a-InGaZnO$_4$, In atom (with a share of the trapped electrons; neighbours O at 2.14, 2.22, 2.24, 2.41 and 2.47 Å; nearest metal Zn at 2.61 Å; 2.01 Å from the defect) at an O vacancy holding one H (charge -1; as H on metal; the missing O was bonded to 3 In and 1 Zn; nearest metals Zn at 1.7 Å, In at 2.0 Å, In at 2.3 Å, In at 2.3 Å and Zn at 3.0 Å) | r²SCAN (remark: not checked against measurements; a learned potential made the glass; it may ionize in a larger cell; metals trap two of the electrons, and in HSE06 such forms are almost never as stable as charge +1; without the cell's charged background, about 0.2 eV higher per unit of positive charge; with the core hole its sign may differ) | initial-state ΔBE(In 1s) vs. the In mean in the defect-free film: -0.21 eV | In 1s binding energy shift in the initial-state approximation, relative to the same atom without the defect: 0.07 eV